formula	space group	theory	energy separation between the two highest valence bands [eV]
orthorhombic B₃Ba₅HO₉	C222₁	DFT (r2SCAN)	0.00
monoclinic AuBaSe₃Y	P2₁/m	r2SCAN+rVV10	0.50
Sr2CaPbBr8	P2/m	r2SCAN+rVV10	0.46
orthorhombic F₂OTi	C222₁	DFT (r2SCAN)	0.00
Ba2PbB6O12	R-3	DFT (r2SCAN)	1.05
orthorhombic O₂Rb₃Tl	Pmmn	r2SCAN+rVV10	0.00
trigonal Cd₂F₉Rb₃Sn	P-3m1	DFT (r2SCAN)	2.87
rhombohedral BiBr₆KTl₂	R3	r2SCAN+rVV10	0.09
tetragonal BaCaSi	P4/nmm	DFT (r2SCAN)	0.00
monoclinic KPrS₄Si	P2₁	r2SCAN+rVV10	0.08
Tl3HoEr2Te6	C2/m	r2SCAN+rVV10	0.91
monoclinic C₁₆H₁₆N₂O₅S	P2₁	r2SCAN+rVV10	0.00
orthorhombic CaHfO₃	Imma	DFT (r2SCAN)	0.03
monoclinic CuMgScTe₃	P2₁/m	r2SCAN+rVV10	0.08
monoclinic CsRh₃S₅	C2/m	DFT (r2SCAN)	0.14
trigonal AsCsNaRb	P-3m1	r2SCAN+rVV10	0.00
Lu3TaO7	Pnma	DFT (r2SCAN)	0.00
monoclinic BeBr₅RbSr	C2/c	r2SCAN+rVV10	0.00
monoclinic CaGeO₅Pb	C2/c	DFT (r2SCAN)	0.16
tetragonal Br₅Fr₂In	I4mm	r2SCAN+rVV10	0.02
monoclinic Ba₂O₃Zn	C2/c	DFT (r2SCAN)	0.00
monoclinic CaMoO₆Sr₂	C2/m	DFT (r2SCAN)	0.08
monoclinic C₈H₃NOS₂	P2₁/c	r2SCAN+rVV10	0.00
Ba3Sc2S6	I4/mmm	r2SCAN+rVV10	0.14